Simulation summary

removal of NCO from gaseous LaCl2(NCO) to leave LaCl2; PBE0-D3(BJ)//ωB97X-D3(BJ) (remark: not checked against measurements); bond dissociation energy (BDE) at 0 K 5.16 eV
free-standing (01-12)-cut membrane of corundum-structured Al2O3 (R-3c) comprising 14 cationic layers, indexed on a 4.8 × 4.8 × 13.0 Å cell, bare; r2SCAN+rVV10 (remark: not checked against measurements); mean effective coordination number CN_eff for cation plane 1 from the top surface and its counterpart from the bottom surface 4.8; mean effective coordination number CN_eff for cation plane 2 from the top surface and its counterpart from the bottom surface 5.8; mean effective coordination number CN_eff for cation plane 3 from the top surface and its counterpart from the bottom surface 5.8; mean effective coordination number CN_eff for cation plane 4 from the top surface and its counterpart from the bottom surface 5.8; mean effective coordination number CN_eff for cation plane 5 from the top surface and its counterpart from the bottom surface 5.8; mean effective coordination number CN_eff for cation plane 6 from the top surface and its counterpart from the bottom surface 5.8
H2 on the (101) surface of α-cristobalite SiO2 carrying 4.9 Si–CH3 groups per nm², coverage 0.61 per nm², intact; r2SCAN+rVV10; closest-contact distance between adsorbate H and surface O atoms not bonded to each other 2.66 Å; largest adsorption-induced change in H-H bond length 0.003 Å
bixbyite indium(III) oxide, In-site Cu (CuIn), in its lowest form at each charge; HSE06 (remark: the supercell may bias an open shell's anisotropy; its two charges lie on unlike sites or axes; not checked against measurements); (0/-1) charge transition level above the VBM at -1.5% hydrostatic volume change 1.745 eV; (0/-1) charge transition level above the VBM at +1.5% hydrostatic volume change 1.560 eV; thermodynamic transition level 0/-1 above the valence band edge for -2% biaxial strain on (001), in the most stable defect orientation 1.721 eV; thermodynamic transition level 0/-1 above the valence band edge for +2% biaxial strain on (001), in the most stable defect orientation 1.449 eV; (0/-1) charge transition level above the VBM at -1% strain under uniaxial stress along [110], most favorable defect orientation 1.632 eV; (0/-1) charge transition level above the VBM at +1% strain under uniaxial stress along [110], most favorable defect orientation 1.599 eV
the aqueous equilibrium [In(H2O)6]³⁺ + C2H3N3 ⇌ [In(C2H3N3)(H2O)5]³⁺ + H2O, ligand, in any protonation state: 1,2,4-triazole; PBE0-D3(BJ)/SMD//B3LYP-D4 with 12 explicit outer waters (remark: the same calculation in ωB97M-V/SMD missed its lab check; the method's mean absolute error on like measurements is 2.2 log units; a structure keeps a stray imaginary mode); log stability constant (log₁₀ K) at 25 °C 2.2
amorphous silicon oxycarbide with 9% C and without H, containing one interstitial Ga atom, charge +3, Fermi level at mid-gap, mean over cells' lowest sites; r2SCAN (remark: not checked against measurements; the glass is a bond-switching model); solution energy with respect to elemental bulk Ga 6.08 eV; E_sol (ref. free Ga atom) 3.24 eV
H2O/2OH defect from one additional water molecule in reduced-density a-InGaZnO4 (4.75 g/cm³), at a site beside a void where it rests at charge 0 as two hydroxyls, with O bonded to Zn at 2.01 Å, In at 2.29 Å, In at 2.30 Å, and O bonded to Ga at 1.91 Å, In at 2.35 Å; HISS (remark: a learned potential made the glass; not checked against measurements, and a related check on crystals missed; one site in one model); dissociation energy ΔE_diss (intact molecule → two hydroxyls) -0.57 eV
bare (0001) face of ruthenium, 1-hexene adsorbed, 1.01 nm² cell; transition-state theory on r2SCAN+rVV10; Arrhenius E_a for molecular desorption at 250 °C 2.22 eV; log10 of the frequency factor for molecular desorption in s⁻¹ at 250 °C 19.3; log10 of the rate coefficient for molecular desorption in s⁻¹ at 150 °C -7.1; log10 of the rate coefficient for molecular desorption in s⁻¹ at 250 °C -2.0; log10 of the rate coefficient for molecular desorption in s⁻¹ at 350 °C 1.4; log10 of the rate coefficient for molecular desorption in s⁻¹ at 450 °C 3.8
bare Mo(110), reaction Mo(C6H6)2 → C12H11Mo* + H* (by C-H scission) at a full inhibitor layer of (dimethylamino)trimethylsilane (bound by SiMe3(NMe2) → SiC5H14N* + ½ H2; 2.0 per nm²), less one molecule per cell,, 1.54 nm² cell; r2SCAN+rVV10; Bader partial charge on the reacting Mo atom in the transition-state structure 0.29 e; Bader partial charge on the reacting C atom in the transition-state structure -0.38 e; Bader partial charge on the reacting H atom in the transition-state structure -0.17 e
monoclinic HfO2 (P21/c), interstitial Ru, net spin 1 μB at charge -1 and 0 μB at charge -2; r2SCAN (remark: one charge is never the lowest (negative U); such barriers missed their lab check, and real ones can be far lower); ΔE_b for electron capture, q = -1 (classical, from potential energy curves along the configuration coordinate) 0.01 eV; E_b (Marcus), electron capture, q = -1 0.01 eV
gas-phase dissociation Ru(C2Me2)(CO)3 → Ru(CO)3 + MeC≡CMe, C2Me2: 2-butyne; B2GP-PLYP-D3(BJ)//ωB97X-D3(BJ) (remark: not checked against measurements); bond dissociation energy (BDE) at 0 K 2.02 eV
monoclinic gallium(III) oxide, Ga vacancy (VGa), charge 0, spin 1/2, on the Ga site with 4 O at a mean 1.84 Å, about C1 symmetry, nucleus: O with 1 O at 1.31 Å and 1 Ga at 1.99 Å, 1.31 Å from the atom with the most spin; PBEsol on HSE06 geometries (remark: this charge is never the stable one); isotropic ¹⁷O HFCC -18.5 MHz; anisotropic part b of the ¹⁷O hyperfine interaction (A∥ = a_iso + 2b) -64.4 MHz; ¹⁷O quadrupole coupling constant -12.8 MHz; Voronoi spin population of the atom 0.377 electrons
dissociation of adsorbed Mo(NH)(CO)2 into adsorbed MoN(CO)2 and H on Mo/N-terminated β-Mo2N(001); harmonic transition-state theory on optB88-vdW//rev-vdW-DF2 (remark: the same calculation in rev-vdW-DF2 missed its lab check on barriers); log₁₀ of the forward rate constant k_f (s⁻¹) at 200 °C 4.1; log₁₀ of the forward rate constant k_f (s⁻¹) at 300 °C 5.7; log₁₀ of the forward rate constant k_f (s⁻¹) at 400 °C 6.8; base-10 logarithm of the per-site reverse rate constant in s⁻¹ at 300 °C and unit coverages 4.9
LuOs2Si2 (No. 139), r2SCAN structure; r2SCAN + SOC + Boltzmann transport with a constant relaxation time (remark: the same calculation in r2SCAN missed its lab check on Hall coefficients for a constant mean free path); ordinary Hall effect (OHE) coefficient in a weak a-axis magnetic field at 295 K (negative for electrons) 1.27 ×10⁻¹⁰ m³/C; low-field ordinary Hall coefficient R_H at 295 K for B ∥ c 1.50 ×10⁻¹⁰ m³/C; directional mean of the ordinary Hall coefficient for ω_cτ ≪ 1 at 295 K (R_H < 0 for electrons) 1.35 ×10⁻¹⁰ m³/C
Cu2O(100) with 5.6 bridging OH per nm² (a model of copper's native oxide), reaction O-H* + Ru(tmm)(CO)3 → O-Ru(CO)3(tmm·H)* (Ru(tmm)(CO)3 = tricarbonyl(trimethylenemethane)ruthenium), 1.43 nm² cell, gas at 10 Pa; transition-state theory on r2SCAN+rVV10 (remark: this method missed its lab check on sticking probabilities; the product can fall back, so it assumes a further step that takes 1 s; with estimated vibrations); log10 of the net turnover frequency in s⁻¹ at 150 °C, neglecting competing reactions -7.2; log10 of the net turnover frequency in s⁻¹ at 250 °C, neglecting competing reactions -8.5; log10 of the net turnover frequency in s⁻¹ at 350 °C, neglecting competing reactions -9.3; log10 of the net turnover frequency in s⁻¹ at 450 °C, neglecting competing reactions -9.9
gas-phase reaction Co(EtCp)2 → Co(EtCp)(CH3) + cyclo[C(CH2)CHCHCHCH]; RPBE//PBE0-D3(BJ) (remark: the same calculation in ωB97M-V missed its lab check on main-group barriers; the saddle lies below the separated products; a ground state's spin is unsure; a bond opens before this saddle, over an unknown barrier; the products need a change of spin); transition-state enthalpy relative to reactants at 298 K, one step 228.1 kJ mol⁻¹